DFT results

With ωB97M-V//r²SCAN+rVV10, we obtain for the reaction O-H* + MoOF4 → O-MoOF3* + HF on SiOCH, modeled as methylated amorphous SiO2 with 2.8 Si-CH3 and 1.4 OH per nm² (1.45 nm² periodic slab model) (remark: r2SCAN+rVV10 missed its lab check on barriers; one patch of a glass that a learned potential made; the slab may have a lower form) an activation barrier relative to the adsorbed state of 0.95 eV and a TS energy relative to separated reactants of 0.05 eV.

Calculations on the reaction SiHCl3(g) → SiHCl2* + Cl* (dissociative adsorption; the two halves go to the two atoms of one dimer) at whichever two nearby dimer atoms give the lowest path (bare Si and bare Si) on clean Si(001)-2×1, calculated in a cell of four dimers (1.18 nm² cell) with r²SCAN+rVV10 (remark: this method missed its lab check on barriers) yield an Ea from the adsorbed state of 0.14 eV, a transition state energy with respect to the isolated reactants of -0.26 eV, an activation energy of the reverse reaction of 2.19 eV and an overall reaction barrier, maximum energy rise from any state to a subsequent state of 0.14 eV.